Computed values

compound; case; theory; MLIP adsorption energy of H (MLIP-relaxed structure, no DFT relaxation) [eV]; MLIP adsorption energy of N (MLIP-relaxed structure, no DFT relaxation) [eV]; adsorption energy of H relative to that of N from a machine-learned potential, on a structure relaxed with that potential rather than DFT [eV]
Heusler Co₂TiSi(110); slab: large; learned potential, on a structure that it relaxed and DFT didn't; -0.89; -1.63; 0.75